Simulation summary

HSE03 run on Ca2In2Bi3 (C2/m), (110) surface, 8.7 Å film finished: work function = 3.85 eV